Task: estimate the r2SCAN+rVV10 result for an isolated slab with 8 metal-atom layers built from bulk ferroelectric Pca21 HfO2 in the (011) orientation (polar axis ∥ c, 1 O_ads (peroxide)/37 Å² on each face) (remark: not checked against measurements).
Answer: relative energy of the parent bulk polymorph, referenced to bulk monoclinic P21/c 44.8 meV per cation

Task: estimate the one-shot HSE06 on r2SCAN+rVV10 orbitals and geometries result for a free-standing (112) slab of tetragonal (P42/nmc) ZrO2 with 8 cation layers (indices for (a, b, c) = (3.6, 3.6, 5.2) Å, 3 NH3(ads) per 37 Å² on each side) (remark: not checked against measurements).
Answer: relative energy of the parent bulk polymorph, referenced to bulk monoclinic P21/c 96.6 meV per cation